Computed values

[LAK] ZrPd3Si5 (Imm2, no. 44): DOS near E_F (about ±0.2 eV) = 0.293 states/eV per atom